{"compound": "GaSb", "space_group": "F-43m", "system": "interstitial Be at the Ga core of the 90° Shockley partial, Burgers vector 1/6⟨112⟩, line along ⟨110⟩, glide plane (111), core structure: glide set, with the double-period reconstruction, one defect per 17.3 Å of line", "method": "r2SCAN", "Be nearest-neighbour distance at the dislocation core (q = 0) [angstrom]": 2.44, "Löwdin atomic charge of Be at the dislocation core (defect charge state 0) [e]": 1.30, "distance from the dislocation core center to the most stable site, q = 0 [angstrom]": 7.0, "Voronoi excess volume, before segregation, of its most favourable core site at charge 0 [%]": -0.8}